AlH2F on Al-terminated RuAl(100) by r2SCAN+rVV10//rev-vdW-DF2 (remark: the same calculation in rev-vdW-DF2 missed its lab check) => surface binding energy of the adsorbate, E_b (negative if bound) -2.67 eV, formation energy (reference species: Al(s), HF(g), H2(g)) -2.99 eV
N2O on a fluorinated monoclinic HfO2(001) slab with 7.6 F in bridging sites per nm², non-dissociative adsorption, θ = 0.95 nm⁻² by ωB97M-V//r2SCAN+rVV10 (remark: not checked against measurements; one of several forms of this termination; the surface is metastable, as it has a lower form) => adsorption energy, negative when adsorption is favourable -0.66 eV
B2H6 on hydroxylated bixbyite Y2O3(111) with 3.1 bridging OH per nm², non-dissociative adsorption, θ = 0.52 nm⁻² by HSE06-D3//r2SCAN+rVV10 (remark: not checked against measurements; at best metastable, as a reacted form is lower in r2SCAN+rVV10) => adsorption energy, negative when adsorption is favourable -0.58 eV
Hf(NMe2)4 adsorbed on amorphous Si3N4 with 4.3 NH2 and 4.3 NH per nm², coverage 0.86 per nm², intact by RPBE-D3//r2SCAN+rVV10 (remark: not checked against measurements; one small patch, and a learned potential made the glass; the surface is metastable, as it has a lower form; a bond of the surface opens) => adsorption energy, negative when adsorption is favourable -1.70 eV
adsorbed WCl6 on TMS-capped α-cristobalite SiO2(101), 2.4 O-TMS/nm² and 2.4 OH/nm², non-dissociative adsorption, θ = 0.61 nm⁻² by RPBE-D3//r2SCAN+rVV10 (remark: not checked against measurements; one of several forms of this termination) => adsorption energy, negative when adsorption is favourable -0.52 eV
AsH3 on (2×1) Si0.5Ge0.5(100) with the dimer dangling bonds saturated by chlorine, one Cl per dimer atom, non-dissociative adsorption, θ = 0.82 nm⁻² by RPBE-D3//r2SCAN+rVV10 (remark: not checked against measurements; one random arrangement of the alloy) => adsorption energy, negative when adsorption is favourable -0.16 eV
SiBr2 on Si-terminated Mo5Si3(110) by optB88-vdW//rev-vdW-DF2 (remark: the same calculation in rev-vdW-DF2 missed its lab check) => surface binding energy of the adsorbate, E_b (negative if bound) -2.63 eV, formation energy E_f with respect to gaseous HBr, SiH4 and H2 -2.90 eV
SiF4 adsorbed at the bare (100) facet of MgO, non-dissociative adsorption, θ = 0.71 nm⁻² by RPBE-D3//r2SCAN+rVV10 (remark: not checked against measurements) => adsorption energy, negative when adsorption is favourable -1.35 eV
1,3-CHD/Mo(110), chd: 1,3-cyclohexadiene by optB88-vdW//rev-vdW-DF2 (remark: the same calculation in rev-vdW-DF2 missed its lab check) => surface binding energy of the adsorbate, E_b (negative if bound) -2.45 eV, formation energy with CH4(g) and H2(g) as reference states 4.06 eV
hexafluoroacetylacetone (enol) adsorbed on Ge(100)-(2×1), with one H on each dimer atom, coverage 0.78 per nm², intact by HSE06-D3//r2SCAN+rVV10 (remark: not checked against measurements) => adsorption energy, negative when adsorption is favourable -0.40 eV
POF3 adsorbed on Rh(111) by r2SCAN+rVV10//rev-vdW-DF2 (remark: the same calculation in rev-vdW-DF2 missed its lab check; some starts fell apart, so it may be short-lived; the slab's lower magnetic state isn't used) => surface binding energy of the adsorbate, E_b (negative if bound) -0.70 eV, energy of formation from H2O(g), PH3(g), HF(g) and H2(g) -2.74 eV
Ru(acac)3 adsorbed on Ru(10-11), acac: acetylacetonate by r2SCAN+rVV10//rev-vdW-DF2 (remark: the same calculation in rev-vdW-DF2 missed its lab check; close to its periodic image, so may depend on the cell's size) => surface binding energy of the adsorbate, E_b (negative if bound) -6.45 eV, formation energy relative to Ru(s), CH4(g), H2O(g) and H2(g) 12.46 eV